DFT results

Formula	Space group	System	Theory	Remark	Result
isolated Ru adatom on a pseudomorphic Nb monolayer on W(110)	-	-	r²SCAN+rVV10	the added element's arrangement is assumed	distance to the nearest Nb atom (at its lowest site) 2.41 Å; height above the clean surface's outermost atom (at its lowest site) 1.81 Å; Bader charge (at its lowest site) -0.92 e; magnitude of its Hirshfeld spin moment (at its lowest site) 0.00 μB
gas-phase ion-pair formation e⁻ + SnCl2(NMe3) → SnCl2⁻ + NMe3⁺ + e⁻	-	-	ωB97M-V//ωB97X-D3(BJ)	not checked against measurements	thermochemical threshold energy at 0 K 7.29 eV
gaseous NiCp⁺	-	triplet, cation of: (cyclopentadienyl)nickel	r²SCAN-D4//ωB97X-D3(BJ)	the singlet is spin-contaminated, so the true gap is probably about twice this	electronic energy of the singlet relative to the triplet 0.31 eV
gaseous Co(O2CH)	-	name: (formato)cobalt	ωB97M-V//ωB97X-D3(BJ)	-	Co 3d share of the orbital emptied by vertical ionization 79 %; Co 4s share of the orbital emptied by vertical ionization 17 %; root-mean-square radius of the orbital emptied by vertical ionization 1.1 Å
an O vacancy in a stack of amorphous SiO2 between TiN(001) electrodes with 1.7 more O per nm²	-	3.8 Å from the electrode's outer plane at interface 2, in the amorphous SiO2, at a site bonded to 2 Si, 8.6×10¹³ per cm²	DFT-HSE06	one site in one model; not checked against measurements	formation energy at the electrode's Fermi level (against O2 molecules) 4.83 eV; scavenging energy to move this site's O into the electrode (negative if favourable) (on an inner site of the electrode's N, which is pushed towards the interface or into it) 3.26 eV; scavenging energy to move this site's O into the electrode (negative if favourable) (in a vacancy of N that the electrode already has) 0.68 eV; energy to move this site's O to the nearer interface (negative if favourable) 0.59 eV
Al7N8Sc	Cm	Cr incorporated on the Sc sublattice, ordered phase of the alloy	DFT-HSE06	this method missed its lab check	highest stable charge 2 e
Cu8Rb3S6	C2/m	r2SCAN-optimized geometry with lattice parameters b < c < a	PBEsol + Boltzmann transport with a constant mean free path	the same calculation in r2SCAN missed its lab check; so anisotropic that a polycrystal's value can lie far from the mean	ordinary weak-field Hall coefficient at 295 K (negative if electron-like) (averaged over directions) -1.40 ×10⁻¹⁰ m³/C
layer of SiO2 on top of Si3N4	-	Si atom (bonded to 3 O at 1.70 to 1.74 Å; 1.7 Å from the defect's centre; 1.7 Å into the amorphous SiO2 from the interface) at an O vacancy (charge -1; spin moment 1 μB; 2.7 Å into the amorphous SiO2 from the interface) in a stack	r²SCAN ΔSCF on HSE06 geometries	atoms' shifts narrowly missed their lab check; one small model of the interface; the mean of any spin-split line; the frozen core made Si's shifts 12% too large in test molecules	core-level Si 2p binding-energy shift (relative to the same atom without the defect) -3.35 eV
Ta	Im-3m	(112)[11-1] shear loading, all other σ_ij = 0	DFT-r2SCAN	-	volume change (at 11.4% shear strain) 0.4 %; volume change (at 12.2% shear strain) 0.5 %; volume change (at 14% shear strain) 0.7 %; volume change (at 17.5% shear strain) 1.1 %; volume change (at 21% shear strain) 1.5 %; volume change (at 24.5% shear strain) 1.9 %
dual cation-doped m-ZrO2 (P21/c) with Y on 6.25% and Ti on 3.12% of cation sites and charge-compensating vacancies on 1.56% of O sites	-	fully relaxed, single Zr29Y2TiO63 SQS	DFT (LDA)	not checked against measurements	energy relative to the polar Pca21 phase -35.5 meV per formula unit
attack of NH2O⁻ on Si(OH)3-CH2SiH3 (a cluster representing SiC or SiCO) with Si–C cleavage in water	-	associative pathway, 3 additional explicit waters, etchant concentration 1 mol/L	ωB97M-V/SMD//B3LYP-D4	this method missed its lab check; B3LYP-D4 and ωB97M-V disagree, so the saddle may be misplaced	gas-phase electronic part of the Gibbs energy barrier at 25 °C 91.2 kJ/mol; continuum solvation part of the Gibbs energy barrier at 25 °C 31.4 kJ/mol; zero-point part of the Gibbs energy barrier at 25 °C -3.8 kJ/mol; thermal enthalpy part of the Gibbs energy barrier at 25 °C -2.3 kJ/mol; entropic (-TΔS) part of the Gibbs energy barrier at 25 °C 8.4 kJ/mol
NiSi	Pnma	free-standing 1.07 nm diameter [001] nanowire, 42 atoms per repeat, as Ni21Si21	DFT-r2SCAN	not checked against measurements; partly reconstructed from the ideal cut	excess energy over the bulk crystal (0 K) 0.570 eV/atom; excess energy per nominal surface area (0 K) 2.05 J/m²